{"compound": "reaction Cu(cyclo[CCHCHCHCH])(P(CH3)3)* → Cu(P(CH3)3)* + cyclo[CCHCHCHCH]* on Al/Cu-terminated θ-CuAl2(101)", "method": "optB88-vdW//rev-vdW-DF2", "remark": "the same calculation in rev-vdW-DF2 missed its lab check", "activation energy (E_a) relative to the adsorbed reactant state [eV]": 0.11}
{"compound": "reaction Co(iPr-amd)2* → Co(iPr-amd)* + iPr-amd* on Si-terminated CoSi2(111) precovered with 2.0 N(CH3)2 per nm²", "system": "1.49 nm² cell, iPr-amd: N,N'-diisopropylacetamidinate", "method": "r²SCAN+rVV10//rev-vdW-DF2", "remark": "the same calculation in rev-vdW-DF2 missed its lab check on clean surfaces' barriers; a lower path may have been missed; only an estimate, as no saddle converged; may be bound too weakly, as this method favours another spin", "activation energy (E_a) relative to the adsorbed reactant state [eV]": 0.16, "energy of the activated complex relative to the reactant in the gas phase [eV]": -0.82}
{"compound": "reaction Ru(CH2CHCHCH2)(PhEt)* → Ru(CH2CHCHCH2)* + PhEt* on Ru(10-11)", "system": "PhEt: ethylbenzene", "method": "rev-vdW-DF2", "remark": "this method missed its lab check; an adsorbate's ring lies on the surface, and has nearly left its metal", "activation energy (E_a) relative to the adsorbed reactant state [eV]": 0.12}
{"compound": "the reaction Cu(hfac)(vtms)* → Cu(hfac)* + vtms* on Al/Cu-terminated η2-CuAl(001) (axes b < c < a)", "system": "hfac: hexafluoroacetylacetonate, vtms: vinyltrimethylsilane, SiC5H12", "method": "rev-vdW-DF2", "remark": "this method missed its lab check; it probably has a faster way to split; only an estimate, as no saddle converged", "activation energy (E_a) relative to the adsorbed reactant state [eV]": 0.61, "energy of the activated complex relative to the reactant in the gas phase [eV]": -3.07}
{"compound": "the reaction CH3* → CH2* + H* on Si-terminated NbSi2(10-12) precovered with 7.8 CH3 per nm²", "system": "1.53 nm² cell", "method": "RPBE//rev-vdW-DF2", "remark": "the surface itself rearranges; the layer rearranges into a higher form than its reference, and a lower one may exist; may include a further rebuilding of the surface", "activation energy (E_a) relative to the adsorbed reactant state [eV]": 0.79, "E_TS(covered) − E_TS(clean), both relative to the gas phase [eV]": 0.80}
{"compound": "CH₃CHCH_ads → CH₂CHCH_ads + H_ads on aluminum-terminated Ni₂Al₃(101̄1)", "method": "RPBE//rev-vdW-DF2", "activation energy (E_a) relative to the adsorbed reactant state [eV]": 1.17}
{"compound": "dissociation of adsorbed CpH into adsorbed Cp and H on the Al-terminated NiAl(100) surface", "method": "rev-vdW-DF2", "remark": "this method missed its lab check", "activation energy (E_a) relative to the adsorbed reactant state [eV]": 1.16, "energy of the activated complex relative to the reactant in the gas phase [eV]": -1.53}
{"compound": "reaction Mo(C6H6)* → Mo* + C6H6* on Mo/Si-terminated tetragonal MoSi2(110)", "method": "RPBE//rev-vdW-DF2", "activation energy (E_a) relative to the adsorbed reactant state [eV]": 2.01}
{"compound": "the reaction CH4* → CH3* + H* on Si-terminated NiSi2(111) precovered with 5.2 CH3 per nm²", "system": "1.15 nm² cell", "method": "r²SCAN+rVV10//rev-vdW-DF2", "remark": "the same calculation in rev-vdW-DF2 missed its lab check on clean surfaces' barriers", "activation energy (E_a) relative to the adsorbed reactant state [eV]": 1.65, "reverse activation energy relative to the separately adsorbed products [eV]": 1.94, "energy of the activated complex relative to the reactant in the gas phase [eV]": 1.50, "E_TS(covered) − E_TS(clean), both relative to the gas phase [eV]": 0.04}
{"compound": "reaction chd* → cyclo[CH2CHCHCHCHCH]* + H* on Ir(111) precovered with 1.9 (Cp) per nm²", "system": "1.61 nm² cell, chd: 1,3-cyclohexadiene", "method": "RPBE//rev-vdW-DF2", "remark": "the layer has a lower arrangement that the search missed", "activation energy (E_a) relative to the adsorbed reactant state [eV]": 0.78}
{"compound": "Mo(CH₂CHCHCH₂)₃* → Mo(CH₂CHCHCH₂)₂(CH₂CHCHCH)* + H* on Mo(110) precovered with 11.4 H/nm²", "system": "cell cross-section 1.75 nm^2", "method": "RPBE//rev-vdW-DF2", "remark": "the barrier may be far too high, as the path may not begin at the reactant's lowest pose; the reactant is unbound in this method, so this means little", "activation energy (E_a) relative to the adsorbed reactant state [eV]": 1.15}
{"compound": "reaction Hf(N(CH3)2)3(NH3)* → Hf(N(CH3)2)2(NH3)* + N(CH3)2* on Hf/N-terminated HfN(100)", "method": "rev-vdW-DF2", "remark": "this method missed its lab check", "activation energy (E_a) relative to the adsorbed reactant state [eV]": 0.66}
{"compound": "CH₂CH(CH₂)O(a) → CH₂CHCH₂(a) + O(a) on the Pt(111) facet", "method": "r²SCAN+rVV10//rev-vdW-DF2", "remark": "the same calculation in rev-vdW-DF2 missed its lab check", "activation energy (E_a) relative to the adsorbed reactant state [eV]": 1.08}
{"compound": "CHCHCCHO(a) → CHCHCCO(a) + H(a) on the Rh(100) facet", "method": "r²SCAN+rVV10//rev-vdW-DF2", "remark": "the same calculation in rev-vdW-DF2 missed its lab check", "activation energy (E_a) relative to the adsorbed reactant state [eV]": 0.89}
{"compound": "cleavage of TiI₄* into TiI₃* + I* on a C54-type TiSi₂(111) slab terminated by Si and pre-covered by 5.9 I per nm²", "system": "cell cross-section 1.36 nm^2", "method": "RPBE//rev-vdW-DF2", "remark": "the layer has a lower arrangement that the search missed; the surface itself rearranges; only an estimate, as no saddle converged; the reactant is unbound in this method, so this means little", "activation energy (E_a) relative to the adsorbed reactant state [eV]": 4.28}
{"compound": "the reaction Ru(Me-amd)2(CO)2* → Ru(Me-amd)2(CO)* + CO* on Al-terminated RuAl(100) precovered with 1.9 CH3CH(CH2)CH3 per nm²", "system": "1.61 nm² cell, Me-amd: N,N'-dimethylacetamidinate", "method": "RPBE//rev-vdW-DF2", "remark": "the saddle has no imaginary mode on a rigid slab; DFT didn't follow the whole path; the reactant is unbound in this method, so this means little", "activation energy (E_a) relative to the adsorbed reactant state [eV]": 0.70}
{"compound": "reaction TiCpCl3* → TiCl3* + (Cp)* on Al-terminated γ-TiAl(110) precovered with 19.0 Ti per nm²", "system": "cell cross-section 1.37 nm^2", "method": "RPBE//rev-vdW-DF2", "remark": "the surface itself rearranges; the layer rearranges into a lower form than its reference; an adsorbed state may be short-lived; it may split as it lands; the barrier may be far too high, as the path may not begin at the reactant's lowest pose; the path may rise further; only an estimate, as no saddle converged", "activation energy (E_a) relative to the adsorbed reactant state [eV]": 0.83}
{"compound": "*CH₃CH → *CH₂CH + *H on the Si/Ti-terminated Ti₅Si₃(0001) facet", "method": "r²SCAN+rVV10//rev-vdW-DF2", "remark": "the same calculation in rev-vdW-DF2 missed its lab check; run without spin, with rev-vdW-DF2's change with spin added; the program warned about an electronic state", "activation energy (E_a) relative to the adsorbed reactant state [eV]": 0.89}
{"compound": "reaction SiCH3* → CH3* + Si* on Sc/Si-terminated ScSi(010) (axes c < a < b)", "method": "RPBE//rev-vdW-DF2", "activation energy (E_a) relative to the adsorbed reactant state [eV]": 0.48}
{"compound": "elementary step SiH₃Cl* → SiH₂Cl* + H* on NiSi(111) (Ni/Si termination, PF₃ precoverage 2.6 nm⁻²)", "system": "cell cross-section 1.16 nm^2", "method": "r²SCAN+rVV10//rev-vdW-DF2", "remark": "the same calculation in rev-vdW-DF2 missed its lab check on clean surfaces' barriers; an adsorbed state may be short-lived", "activation energy (E_a) relative to the adsorbed reactant state [eV]": 0.48}
{"compound": "reaction Mo((CH3)3CN)2(N(CH3)2)* → Mo((CH3)3CN)2* + N(CH3)2* on Si-terminated Mo5Si3(110)", "method": "optB88-vdW//rev-vdW-DF2", "remark": "the same calculation in rev-vdW-DF2 missed its lab check", "activation energy (E_a) relative to the adsorbed reactant state [eV]": 0.15}
{"compound": "surface reaction Al(CH₃)₂Cl(ads) → Al(CH₃)₂(ads) + Cl(ads) on CoAl(110) (Al/Co termination, Al precoverage 14.3 nm⁻²)", "system": "cell cross-section 0.91 nm^2", "method": "r²SCAN+rVV10//rev-vdW-DF2", "remark": "the same calculation in rev-vdW-DF2 missed its lab check on clean surfaces' barriers; it may split as it lands; the slab's lower magnetic state isn't used; further bonds break past the saddle; the top lies below the separated reactants or products", "activation energy (E_a) relative to the adsorbed reactant state [eV]": 0.22}
{"compound": "the reaction Zr(CH3O)(MeCp)2(CH3)* → Zr(cyclo[C(CH3)CHCCHCH])(CH3O)(MeCp)(CH3)* + H* on Al-terminated D023-ZrAl3(110)", "method": "r²SCAN+rVV10//rev-vdW-DF2", "remark": "the same calculation in rev-vdW-DF2 missed its lab check", "activation energy (E_a) relative to the adsorbed reactant state [eV]": 0.94, "energy of the activated complex relative to the reactant in the gas phase [eV]": -0.48}
{"compound": "dissociation of adsorbed CH₃C(C)O into adsorbed CH₃CC and adsorbed O on Si-terminated MnP-type RhSi(011) (axes b < a < c) precovered with 15.2 Si atoms/nm²", "system": "cell cross-section 1.58 nm^2", "method": "rev-vdW-DF2", "remark": "this method missed its lab check on clean surfaces' barriers; the surface itself rearranges; the barrier may be too high, as the path starts above the reactants' lowest state", "activation energy (E_a) relative to the adsorbed reactant state [eV]": 1.23}